## hydroxylated α-Al<sub>2</sub>O<sub>3</sub>(0001) surface with 15.3 bridging OH groups per nm², Al atom (in C2H5Al; bonded to 2 C, and to 2 O of the surface) of the adsorbed product of the step O-AlMe2* + O → O-AlMe(CH2)* + OH (earlier: AlMe3 monomer binds at O-H and loses Me as CH4), at a coverage of 0.73/nm²
r2SCAN ΔSCF on r2SCAN+rVV10 geometries results
remark: its lab check passed, but had no case like this; the product may have lower forms
Al 2p3/2 chemical shift referenced to the substrate's own Al 2p3/2 line: -0.26 eV
Al 2p3/2 initial-state shift vs. the substrate line: -0.46 eV
Al 2p3/2 XPS shift due to final-state effects, measured from the substrate's own peak: 0.20 eV